DFT results

Q: What does r2SCAN with spin–orbit coupling give for KGa3Cl8 in C2/m?
A: The hole-band spin splitting is 0.00 meV, the valence-band linear Rashba/Dresselhaus spin-splitting coefficient is 0.00 eV Å, the conduction band spin-splitting energy is 0.00 meV and the conduction-band spin-splitting constant α is 0.00 eV Å.

Q: What does r2SCAN+rVV10 give for Au<sub>2</sub>Cs<sub>8</sub>S<sub>3</sub> in Cmmm?
A: The mean Bader effective charge Q<sub>B</sub> of Cs is 0.74 e, the mean Bader effective charge Q<sub>B</sub> of Au is -0.82 e and the mean Bader effective charge Q<sub>B</sub> of S is -1.44 e.

Q: What does r²SCAN give for CoNiP<sub>2</sub>Sr in I-4m2?
A: The shortest Co–P distance is 2.23 Å, the shortest Ni–P distance is 2.23 Å and the shortest Sr–P distance is 3.19 Å.

Task: estimate the r²SCAN result for Nb<sub>2</sub>PdSn in Immm.
Answer: V<sub>zz</sub>(Nb) 3.37 ×10²¹ V/m², η of the EFG at Nb 0.42, magnitude of the Nb quadrupole coupling constant 26.1 MHz, highest nuclear quadrupole resonance frequency of niobium 4.28 MHz, V<sub>zz</sub>(Pd) -9.20 ×10²¹ V/m² and η of the EFG at Pd 0.11